Calculated properties

formula & space group & system & functional & remark & result \\
\hline
zirconium molybdenum selenide Zr3MoSe6 & R-3 & - & TM & - & average DOS within approximately ±0.2 eV of the Fermi level 0.467 states/eV per atom; spin polarization near the Fermi level -1.77 %; highest spin magnetic moment among all atomic sites 1.424 Bohr magnetons \\
gallium tin telluride Ga2SnTe & I-42d & - & DFT (r2SCAN) & - & computed smallest direct gap 0.269 eV \\
2H-copper(I) gallium oxide & P63/mmc & ε_[0001] = +2%, uniaxial & DFT (PBEsol) & - & electron band mass 0.44 m_0 \\
intermetallic MnAuZn6 & P4/mmm & (001)-layered antiferromagnetic order & DFT (PBEsol) & - & magnetic moment per atom 0.0 μB per atom \\
lithium calcium germanide Li2CaGe & Fm-3m & - & HSEsol & - & mean atomic volume 18 A^3/atom \\
potassium copper bromide K4CuBr5 & R3m & - & DFT (PBEsol) & - & heat of formation -1.4 eV per atom \\
GaSbSe & Cm & at p = 4 GPa & rev-vdW-DF2 & - & hole effective mass (harmonic mean over directions) 0.418 m_0 \\
intermetallic BaZnPb6 & P4/mmm & - & DFT (r2SCAN) & - & average DOS within approximately ±0.2 eV of the Fermi level 0.401 states/eV per atom \\
elemental fluorine & Fmmm & - & HSE06+D3 & - & mean atomic volume 16 A^3/atom \\
vanadium ruthenium nickel silicide V3RuNi3Si5 & R3m & - & MACE-MPA-0 (machine-learned potential) & - & elastic constant C44 33.83 GPa; Hill-averaged Poisson ratio 0.389; polycrystalline P-wave velocity 5.463 km/s; shear sound speed (polycrystalline) 2.331 km/s; θD from the mean sound velocity 324.2 K \\
ordered ZnS0.2Te0.8 & Imm2 & - & evGW@r²SCAN & - & computed smallest direct gap 2.537 eV \\
copper gallium tin selenide CuGaSnSe4 & I-4 & biaxially strained by +2% in the (001) plane & DFT (r2SCAN) & - & mean atomic volume 26 A^3/atom \\
Sc2AsTe & R-3m & ε_[11-20] = +3%, uniaxial & CHGNet 0.3.0 (machine-learned potential) & - & mean atomic volume 23 A^3/atom \\
intermetallic In8Al & I4/mmm & - & PET-OMat-S (machine-learned potential) & - & heat of formation 0.1 eV per atom \\
CsRbPdSi2 & P3m1 & - & PET-OMat-S (machine-learned potential) & - & heat of formation 0.0 eV per atom \\
scandium aluminum gallium nitride Sc6AlGaN8 & C2 & - & DFT-LDA & doubtful: it includes the strain energy of another functional's geometry & heat of formation -2.0 eV per atom \\